Calculated properties

Compound & Symmetry & Case & Method & Remark & ΔE$_{f}$ [eV] \\
\hline
ordered Ba$_{0.5}$Ca$_{0.5}$ZnGa & #164 & neutral missing Zn atom (VZn), 24-atom cell, from the pure elements & DFT-PBEsol & doubtful & 1.18 \\
intermetallic TiVMoCo & #216 & neutral Co on the Mo site ($\mathrm{Co_{Mo}}$), 32-atom cell, from the pure elements & DFT (r2SCAN) & - & -0.48 \\
ordered In$_{0.5}$Ga$_{0.5}$P$_{0.5}$Sb$_{0.5}$ & #24 & neutral Ga on the Sb site (GaSb), 32-atom cell, from the pure elements & r2SCAN+rVV10 & - & 1.57 \\
intermetallic TaPt$_{12}$Al$_{3}$ & #123 & neutral missing Al atom (VAl) (site 2 of 2), 32-atom cell, from the pure elements & PET-OMAD-S (machine-learned potential) & - & 3.41 \\
BaCuCrTe$_{3}$ (barium copper chromium telluride) & #11 & neutral interstitial Te ($\mathrm{Te_{i}}$), 24-atom cell, from the pure elements & r2SCAN+rVV10 & doubtful: it includes the strain energy of another functional's geometry & 0.61 \\
intermetallic Sr$_{3}$Ir$_{4}$Sn$_{4}$ & #121 & neutral Sn on the Sr site (SnSr), 33-atom cell, from the pure elements & DFT-PBEsol & - & 2.25 \\
Zr3Pd4Sb4 & P1 & neutral Zr vacancy (8-fold site), 33-atom cell, from the pure elements & DFT (LDA) & doubtful: it includes the strain energy of another functional's geometry & 2.75 \\
intermetallic NbPdCu$_{4}$ & #216 & neutral missing Nb atom (VNb), 24-atom cell, from the pure elements & rev-vdW-DF2 & doubtful: it includes the strain energy of another functional's geometry & 1.70 \\
CdHg6SeTe6 & Imm2 & neutral Se-on-Hg antisite (site 3 of 3), 28-atom cell, from the pure elements & DFT-PBEsol & - & 1.38 \\
NiAuAgIn2 & P3m1 & neutral B interstitial, 30-atom cell, from the pure elements & DFT-PBEsol & doubtful: the cells may differ in a second way, such as a distortion that only some of them made, so their differences needn't come from the stated change & 0.86 \\
Sr8ZnBi5 & I-4 & neutral H interstitial, 28-atom cell, from the pure elements & hybrid DFT (HSE06) & doubtful: it includes the strain energy of another functional's geometry & -0.63 \\
SrLaTeSe & #160 & neutral missing Se atom (VSe), 28-atom cell, from the pure elements & r2SCAN-L & doubtful: it includes the strain energy of another functional's geometry & 4.87 \\
Y$_{8}$P$_{3}$S$_{4}$ & #12 & neutral missing P atom (VP) (site 2 of 2), 30-atom cell, from the pure elements & hybrid DFT (HSE06) & doubtful: it includes the strain energy of another functional's geometry & 3.96 \\
Sr3LaTaAl3O12 & Amm2 & neutral Sr vacancy (site 1 of 2), 40-atom cell, from the pure elements & hybrid DFT (HSE06) & doubtful: it includes the strain energy of another functional's geometry & 10.41 \\
InGaBP$_{3}$ & #8 & neutral missing In atom (VIn), 36-atom cell, from the pure elements & DFT-PBEsol & - & 2.54 \\
CaBi$_{2}$S$_{4}$ (calcium bismuth sulfide) & - & neutral missing S atom (VS) (6-fold site) in a sheet, 28-atom cell, from the pure elements & DFT-PBEsol & - & 2.95 \\